DFT results

MgLa2CrO6 (R-3), +0.8% biaxial strain in the (0001) plane; PBEsol+DMFT; largest persistent d-electron local moment in the paramagnet: 1.950 Bohr magnetons; max. instantaneous d moment: 2.288 Bohr magnetons
Rh2Au (P-3m1); PBEsol+DMFT; largest persistent d-electron local moment in the paramagnet: 0.188 Bohr magnetons; max. instantaneous d moment: 1.317 Bohr magnetons; m*/m_band: 1.263